Cu2SnO5 (C2/c) by r²SCAN+rVV10 → largest atom-resolved magnetic moment 0.91 Bohr magnetons, magnetization 0.00 T, energy advantage of parallel spin alignment over the best alternative arrangement -91 meV per magnetic atom